Calculated properties

At the r²SCAN+rVV10 level, the ligand transfer F* + BBr3 → Br* + BFBr2, which hands Br to a top Al atom (originally bonded to 3 O and 3 F) on fluorinated α-Al2O3(0001) with 15.3 F/nm² (periodic surface cell, 1.37 nm² in area) shows a bromine-aluminum distance in the transition-state geometry, for the bond that forms of 2.39 Å, a boron-fluorine distance in the transition-state geometry, for the bond that forms of 1.49 Å, an interatomic B-Br distance in the activated complex (bond cleaved by the reaction) of 2.25 Å, an interatomic F-Al distance in the activated complex (bond cleaved by the reaction) of 1.95 Å and an ω_imag at the TS, lower bound on its absolute value of 72 1/cm.

According to PBEsol ΔSCF on r²SCAN+rVV10 geometries, a Cl atom (in Cl3Hf; bonded to Hf; Cl-Hf 2.29 Å; one of 2 alike) of the adsorbed product of the step Si-H* + HfCl4 → Si-HfCl3* + HCl on 4H-SiC(0001):H (one H on every first-layer Si) (surface coverage 1.02 nm⁻²) (remark: not checked against measurements; the product may have lower forms) has a Cl 2p3/2 BE shift (reference: Cl attached to Hf in HfCl4 vapor) of -1.56 eV.